[DFT-r2SCAN] TaC (Fm-3m), vacancy-assisted bismuth migration, on C's site, paired with a vacancy of C (remark: not checked against measurements; may not be converged with the cell's size): impurity–vacancy binding energy (positive if attractive) = 0.52 eV
[optB86b-vdW on r2SCAN geometries] Ti2AlC (P63/mmc), vacancy-assisted vanadium migration, starting from V on Al's site and a vacancy of Al, whose lowest pair has V moved to Ti's site (remark: not checked against measurements; the host rearranges differently round the pair and the lone vacancy): impurity–vacancy binding energy (positive if attractive) = 0.40 eV
[RPBE on r2SCAN geometries] Ni3Si (Pm-3m), Cr migration by the vacancy mechanism, on Ni's site, paired with a vacancy of Ni (remark: not checked against measurements): impurity–vacancy binding energy (positive if attractive) = -0.01 eV
[RPBE on r2SCAN geometries] Ti5Si3 (P63/mcm), vacancy-assisted germanium migration, starting from Ge on Ti's site and a vacancy of Ti, whose lowest pair has Ge moved to Si's site (remark: not checked against measurements; the host rearranges differently round the pair and the lone vacancy): impurity–vacancy binding energy (positive if attractive) = 0.25 eV
[DFT-r2SCAN] TiTaN2 (I41/amd), rhodium–vacancy pair moving on the nitrogen sublattice, an ordered alloy (remark: not checked against measurements): impurity–vacancy binding energy (positive if attractive) = 0.30 eV
[PBEsol on r2SCAN geometries] TaSi2 (P6222), vacancy-assisted antimony migration, on Si's site, paired with a vacancy of Si (remark: not checked against measurements): impurity–vacancy binding energy (positive if attractive) = 0.70 eV
[RPBE on r2SCAN geometries] PtAl2 (Fm-3m), vacancy-assisted manganese migration, on Al's site, paired with a vacancy of Al (remark: not checked against measurements): impurity–vacancy binding energy (positive if attractive) = -0.01 eV
[DFT-r2SCAN] RuSi (Pm-3m), vacancy-assisted titanium migration, on Ru's site, paired with a vacancy of Ru (remark: not checked against measurements): impurity–vacancy binding energy (positive if attractive) = 0.11 eV
[optB86b-vdW on r2SCAN geometries] TaN (P-6m2), vacancy-assisted calcium migration, on Ta's site, paired with a vacancy of Ta (remark: not checked against measurements; a structure wasn't relaxed in its final electronic state): impurity–vacancy binding energy (positive if attractive) = 0.85 eV
[RPBE on r2SCAN geometries] NiSi (Pnma), Hf migration by the vacancy mechanism, on Ni's site, paired with a vacancy of Ni, axes b < a < c (remark: not checked against measurements; the host rearranges differently round the pair and the lone vacancy): impurity–vacancy binding energy (positive if attractive) = 0.64 eV
[optB86b-vdW on r2SCAN geometries] TaB2 (P6/mmm), Ge migration by the vacancy mechanism, on Ta's site, paired with a vacancy of Ta (remark: not checked against measurements): impurity–vacancy binding energy (positive if attractive) = 0.06 eV
[PBEsol on r2SCAN geometries] Mo3Si (Pm-3n), vacancy-assisted beryllium migration, on Mo's site, paired with a vacancy of Mo (remark: not checked against measurements): impurity–vacancy binding energy (positive if attractive) = 0.04 eV
[DFT-r2SCAN] AuAl2 (Fm-3m), Ge migration by the vacancy mechanism, on Al's site, paired with a vacancy of Al (remark: not checked against measurements): impurity–vacancy binding energy (positive if attractive) = 0.26 eV
[RPBE on r2SCAN geometries] HfC (Fm-3m), Nb migration by the vacancy mechanism, on Hf's site, paired with a vacancy of Hf (remark: not checked against measurements): impurity–vacancy binding energy (positive if attractive) = 0.26 eV
[RPBE on r2SCAN geometries] IrSi (Pnma), vacancy-assisted lithium migration, on Si's site, paired with a vacancy of Si, axes b < a < c (remark: not checked against measurements): impurity–vacancy binding energy (positive if attractive) = 0.22 eV
[RPBE on r2SCAN geometries] ZrN (Fm-3m), vacancy-assisted iron migration, on Zr's site, paired with a vacancy of Zr (remark: not checked against measurements): impurity–vacancy binding energy (positive if attractive) = 0.04 eV
[DFT-r2SCAN] Nb2N (P-31m), vacancy-assisted cadmium migration, on Nb's site, paired with a vacancy of Nb (remark: not checked against measurements): impurity–vacancy binding energy (positive if attractive) = 0.34 eV
[PBEsol on r2SCAN geometries] Ta2C (P-3m1), vacancy-assisted rhenium migration, on Ta's site, paired with a vacancy of Ta (remark: not checked against measurements; a structure wasn't relaxed in its final electronic state): impurity–vacancy binding energy (positive if attractive) = 0.22 eV
[RPBE on r2SCAN geometries] MoSi2 (I4/mmm), Os migration by the vacancy mechanism, on Mo's site, paired with a vacancy of Mo (remark: not checked against measurements; may not be converged with the cell's size): impurity–vacancy binding energy (positive if attractive) = 0.26 eV
[optB86b-vdW on r2SCAN geometries] Nb4N3 (I4/mmm), vacancy-assisted chromium migration, on Nb's site, paired with a vacancy of Nb (remark: not checked against measurements): impurity–vacancy binding energy (positive if attractive) = 0.09 eV
[RPBE on r2SCAN geometries] TiAlN2 (I41/amd), gallium–vacancy pair moving on the nitrogen sublattice, an ordered alloy (remark: not checked against measurements): impurity–vacancy binding energy (positive if attractive) = 0.94 eV
[optB86b-vdW on r2SCAN geometries] CuAl2 (I4/mcm), Ca migration by the vacancy mechanism, on Al's site, paired with a vacancy of Al (remark: not checked against measurements): impurity–vacancy binding energy (positive if attractive) = 1.38 eV